Within r2SCAN meta-GGA, a (0001)-oriented surface of D024 ZrPd3 in P6_3/mmc, no. 194 (remark: on the first side of (0001), with the saddle 0.66 eV below the gas) is found to have a r2SCAN E_act for surface dissociation of H2S (gas-phase initial state) of 0.00 eV.
A (112)-oriented surface of LaNiIn4 in Cmcm, no. 63 was studied in r2SCAN meta-GGA (remark: on (112), with the saddle 0.59 eV below the gas), where its r2SCAN E_act for surface dissociation of H2S (gas-phase initial state) equals 0.00 eV.
Within r2SCAN meta-GGA, a (102)-oriented surface of CoNiPt2 in P4/mmm, no. 123 (remark: on (102), with the saddle 0.58 eV below the gas) is found to have a r2SCAN E_act for surface dissociation of H2S (gas-phase initial state) of 0.00 eV.
A (101)-oriented surface of SmPd2Si in Pnma, no. 62 was studied in the study of a molecule's splitting in DFT (r2SCAN, on a path from the gas that only a learned potential relaxed) (remark: on (101)), where its r2SCAN E_act for surface dissociation of H2S (gas-phase initial state) equals 0.00 eV.
A (105)-oriented surface of Fe3Pt2 in I4/mmm, no. 139 was studied in r2SCAN meta-GGA (remark: on (105), with the saddle 0.31 eV below the gas), where its r2SCAN E_act for surface dissociation of H2S (gas-phase initial state) equals 0.00 eV.
Within r2SCAN meta-GGA, the (111) surface of Li2PdSn in F-43m (remark: on the first side of (111), with the saddle 0.43 eV below the gas) is found to have a r2SCAN E_act for surface dissociation of H2S (gas-phase initial state) of 0.00 eV.
A (012)-oriented surface of Co3Ni5 in P2/m, no. 10 was studied in the study of a molecule's splitting in DFT (r2SCAN, on a path from the gas that only a learned potential relaxed) (remark: on (012)), where its r2SCAN E_act for surface dissociation of H2S (gas-phase initial state) equals 0.00 eV.
Within the study of a molecule's splitting in DFT (r2SCAN, on a path from the gas that only a learned potential relaxed), a (100)-oriented surface of Nd2NiRu in P2_1/m, no. 11 (remark: on (100)) is found to have a r2SCAN E_act for surface dissociation of H2S (gas-phase initial state) of 0.00 eV.
The (001) surface of Pd5SnSi in P4/mmm was studied in r2SCAN meta-GGA (remark: on the Pd side of (001), with the saddle 0.48 eV below the gas), where its r2SCAN E_act for surface dissociation of H2S (gas-phase initial state) equals 0.00 eV.
Within r2SCAN meta-GGA, a (001)-oriented surface of Hf3Pd4P3 in Pnma, no. 62 (remark: on (001), with the saddle 0.95 eV below the gas) is found to have a r2SCAN E_act for surface dissociation of H2S (gas-phase initial state) of 0.00 eV.
Within r2SCAN meta-GGA, a (112)-oriented surface of TmNiIn4 in Cmcm, no. 63 (remark: on (112), with the saddle 0.67 eV below the gas) is found to have a r2SCAN E_act for surface dissociation of H2S (gas-phase initial state) of 0.00 eV.
A (30-31)-oriented surface of TmNi3Ga2 in P6/mmm, no. 191 was studied in r2SCAN meta-GGA (remark: on (30−31), with the saddle 0.87 eV below the gas), where its r2SCAN E_act for surface dissociation of H2S (gas-phase initial state) equals 0.00 eV.
Within the study of a molecule's splitting in DFT (r2SCAN, on a path from the gas that only a learned potential relaxed), a (112)-oriented surface of Pa3Pd7P4 in C2/m, no. 12 (remark: on (112)) is found to have a r2SCAN E_act for surface dissociation of H2S (gas-phase initial state) of 0.00 eV.
A (111)-oriented surface of TbNiB4 in I4/mmm, no. 139 was studied in r2SCAN meta-GGA (remark: on (111), with the saddle 0.69 eV below the gas), where its r2SCAN E_act for surface dissociation of H2S (gas-phase initial state) equals 0.00 eV.
Within r2SCAN meta-GGA, a (110)-oriented surface of Pd4Au3Zn in P4/mmm, no. 123 (remark: on the Pd2AuZn side of (110), with the saddle 0.61 eV below the gas) is found to have a r2SCAN E_act for surface dissociation of H2S (gas-phase initial state) of 0.00 eV.
A (301)-oriented surface of CrPd8 in I4/mmm, no. 139 was studied in r2SCAN meta-GGA (remark: on (301), with the saddle 0.82 eV below the gas), where its r2SCAN E_act for surface dissociation of H2S (gas-phase initial state) equals 0.00 eV.
Within r2SCAN meta-GGA, the (10-10) surface of NiAs-type PtSb in P63/mmc (remark: on (10−10), next to Pt) is found to have a r2SCAN E_act for surface dissociation of H2S (gas-phase initial state) of 0.37 eV, a DFT-r2SCAN reaction barrier for H2S dissociation from the adsorbed molecular precursor of 0.51 eV and a r²SCAN transition state energy for dissociative chemisorption of H2S of 0.367 eV.
The (11-21) surface of hexagonal Pd2Ge in P-62m was studied in r2SCAN meta-GGA (remark: on the second side of (11−21), with the saddle 0.64 eV below the gas), where its r2SCAN E_act for surface dissociation of H2S (gas-phase initial state) equals 0.00 eV.
Within r2SCAN meta-GGA, the (10-12) surface of LaPdP in P63/mmc (remark: on (10−12), with the saddle 0.81 eV below the gas) is found to have a r2SCAN E_act for surface dissociation of H2S (gas-phase initial state) of 0.00 eV.
A (20-1)-oriented surface of Y2PtGa3 in Cm, no. 8 was studied in r2SCAN meta-GGA (remark: on the first side of (20−1), with the saddle 0.58 eV below the gas), where its r2SCAN E_act for surface dissociation of H2S (gas-phase initial state) equals 0.00 eV.
Within r2SCAN meta-GGA, a (001)-oriented surface of Pd3B in Pnma, no. 62 (remark: on (001), with the saddle 0.64 eV below the gas) is found to have a r2SCAN E_act for surface dissociation of H2S (gas-phase initial state) of 0.00 eV.
Within r2SCAN meta-GGA, a (31-1)-oriented surface of Pd6Au3Ga in P2_1/m, no. 11 (remark: on (31−1), with the saddle 0.72 eV below the gas) is found to have a r2SCAN E_act for surface dissociation of H2S (gas-phase initial state) of 0.00 eV.
A (012)-oriented surface of NiPt3Si4 in P2_1/m, no. 11 was studied in r2SCAN meta-GGA (remark: on (012), with the saddle 0.47 eV below the gas), where its r2SCAN E_act for surface dissociation of H2S (gas-phase initial state) equals 0.00 eV.
Within r2SCAN meta-GGA, a (100)-oriented surface of half-Heusler LaPdBi (remark: on (100), with the saddle 0.47 eV below the gas) is found to have a r2SCAN E_act for surface dissociation of H2S (gas-phase initial state) of 0.00 eV.